Calculated properties

TlPt2S3 [R-3m] by r²SCAN+rVV10 -> occupation n_6s per Tl atom 1.9, occupied Tl 6s band center relative to the valence band maximum -4.57 eV, occupation n_6p per Tl atom 1.0, occupation n_5d per Pt atom 8.5, occupied Pt 5d band center relative to the valence band maximum -3.11 eV, occupation n_3p per S atom 4.4
NbNiRh$_{2}$ [P4/mmm, no. 123] by r²SCAN -> average Bader volume of Nb 12.0 Å³, average Bader volume of Ni 11.6 Å³, average Bader volume of Rh 15.7 Å³
CaCu$_{3}$Ga$_{2}$Ta$_{2}$O$_{12}$ [Pn$\bar{3}$, no. 201] by r²SCAN+U -> maximum spin moment within an atomic sphere 0.70 μB
KOCN [Ima2, no. 46] by r²SCAN -> formation energy per atom -1.08 eV per atom
lammerite-β (Cu$_{3}$(AsO$_{4}$)$_{2}$) by r²SCAN+U -> average Bader volume of Cu 10.1 Å³, average Bader volume of As 7.5 Å³, average Bader volume of O 13.7 Å³
ZrRuAl [Cmcm, no. 63] by r²SCAN -> Fermi-level density of states 0.54 per eV per atom
CuGa$_{2}$Te$_{3}$I [Cm, no. 8] by r²SCAN+rVV10 shifted to the HSE06 gap -> static refractive index n(0) 2.86, electronic part of the relative permittivity (ε$_{el}$) 8.17, refractive index n (λ = 589 nm) 3.30, birefringence Δn at long wavelengths 0.059, optical anisotropy Δn (589 nm) 0.366, threshold energy for direct absorption of 1 per micrometer 1.69 eV
V$_{2}$Rh$_{9}$Zn [P4/mmm, no. 123] by r²SCAN -> Fermi-level density of states 0.74 per eV per atom